First-principles data

We ran HSE06 hybrid DFT on Ru3FeBa12O28 (space group P1) and found that its theoretical least direct gap is 0.33 eV.